Computed values

formula  symmetry  method  remark  net spin moment [μB/atom]
B1 H1 Ti1  R-3m, #166  PBE  -  0.00
B6 Ba2 Be1 O12  I-42m, #121  r2SCAN  -  0.00
Ba1 Ge1 Pt1  P213, #198  PBE  -  0.00
Cd4 Pm1 Zn2  I4/mmm, #139  r2SCAN  4f moments left out  0.00
F6 Gd1 Sb1  R3, #146  r²SCAN+rVV10  -  0.88
F2 Hg3 Se2  I213, #199  r²SCAN+D4  -  0.00
Nb1 O1  P-6m2, #187  PBE  -  0.00
β-CdUO4  -  PBE  -  0.00
Eu2OBr2  Ibam  PBE  -  2.80
natisite-type Li2TiSiO5  -  PBE  -  0.00
Cu1 Si1 Ti1  P4/nmm, #129  PBE  -  0.00
KNiFeF6  Imma  r²SCAN+U  the magnetic order is undecided  0.33